First-principles data

Formula & Symmetry & Case & Theory & Remark & Result \\
\hline
Cd4Nb2O9 & P-3c1 & fluorine-on-oxygen substitution & the study of a defect in HSE06 (with r2SCAN's lattice and size correction) & - & EC − ED for F (HSE06) 0.34 eV; deepest defect level from the nearest band edge (HSE06) 0.34 eV \\
Nd2Ge2O7 & Fd-3m & fluorine-on-oxygen substitution & a hydrogen-like model (on r2SCAN+rVV10's band mass) & a hydrogen-like estimate; 4f levels left out & EC − ED for F (HSE06) 0.01 eV; deepest defect level from the nearest band edge (HSE06) 0.01 eV \\
GaSeBr & R3m & F on Se's site & the study of a defect in HSE06 (with r2SCAN+rVV10's lattice and size correction) & - & EC − ED for F (HSE06) 0.85 eV; defect acceptor charge transition level (CTL) relative to EV from the HSE06 hybrid functional 1.82 eV; deepest defect level from the nearest band edge (HSE06) 0.85 eV \\
Ca3SiO & P63/mmc & fluorine-on-oxygen substitution & a hydrogen-like model (on r2SCAN's band mass) & a hydrogen-like estimate & EC − ED for F (HSE06) 0.00 eV; deepest defect level from the nearest band edge (HSE06) 0.00 eV \\